{"formula": "a-HfO2 with a surface OH coverage of 6.7 per nm²", "case": "reaction HfCl4 → HfCl3* + Cl* at a full inhibitor layer of 1,2-ethanedithiol (bound by ethanedithiol + OH* → C2H5S2* + H2O; 3.3 per nm²), A = 1.19 nm², P = 10 Pa", "xc": "transition-state theory on rev-vdW-DF2//r2SCAN+rVV10", "remark": "not checked against measurements; one patch of a glass that a learned potential made; the product can fall back, so it assumes a further step that takes 1 s; with estimated vibrations", "log10(r_net / s⁻¹) per site at 150 °C, competing reactions neglected": -10.3, "log10(r_net / s⁻¹) per site at 250 °C, competing reactions neglected": -10.9, "log10(r_net / s⁻¹) per site at 350 °C, competing reactions neglected": -11.3}